DFT results

Within r2SCAN+rVV10, the etch step (*O)3GeF + HF(g) + H2O(g) → (*O)2GeF2 + *OH + H2O(g) (HF breaking the Ge-O back bond, with H2O as the proton's relay; Ge in place of the reacting Si atom) on α-cristobalite SiO2(101) slab terminated by 4.9 single Si–OH groups per nm² of surface (computational cell spanning 1.63 nm² in the surface plane) (remark: not checked against measurements) is found to have a coadsorption energy E_coads of both reactant molecules (negative = bound) of -1.42 eV, an energy of reaction for the most favourable site examined, with reactants and products at infinite separation of -0.35 eV and a ΔE (separated reactants → adsorbed products) of -0.63 eV.
Within HSE06-D3(BJ)//r2SCAN+rVV10, the etch step (*Si)GeHF2 + HF(g) + H2O(g) → *SiH + GeHF3(g) + H2O(g) (HF breaking the last Ge-Si back bond, with H2O as the proton's relay) on Si(111), with one H on each top Si atom (1.15 nm² cell) (remark: not checked against measurements) is found to have a coadsorption energy E_coads of both reactant molecules (negative = bound) of -0.82 eV, a ΣE(isolated products) − ΣE(isolated reactants) of 0.12 eV, a ΔE (separated reactants → adsorbed products) of -0.27 eV and a ΔE for desorbing both volatile reaction products of 0.39 eV.